Simulation summary

Formula	Case	Functional	Result
gaseous SH(OiPr)	name: hydrido(isopropoxo)sulfur	ωB97X-D3(BJ)	distance from central S to ligand H 1.350 Å; sulfur–oxygen distance 1.643 Å; angle subtended at S by H and O 100 degrees
gaseous SH	-	PBE0-D3(BJ)	S-H bond length (central atom to ligand) 1.345 Å; IAO atomic charge at the S centre -0.14 e; QTAIM charge on the central S 0.03 e
gaseous SH(NEt2)	name: (diethylamido)hydridosulfur	ωB97X-D3(BJ)	distance from central S to ligand H 1.360 Å; sulfur–nitrogen distance 1.689 Å; angle subtended at S by H and N 100 degrees
gaseous SH(NMe2)⁺	doublet, cation of: (dimethylamido)hydridosulfur	ωB97X-D3(BJ)	distance from central S to ligand H 1.345 Å; sulfur–nitrogen distance 1.630 Å; angle subtended at S by H and N 97 degrees
gaseous SH(OiPr)⁻	doublet, anion of: hydrido(isopropoxo)sulfur	ωB97X-D3(BJ)	distance from central S to ligand H 1.339 Å; sulfur–oxygen distance 2.375 Å; angle subtended at S by H and O 80 degrees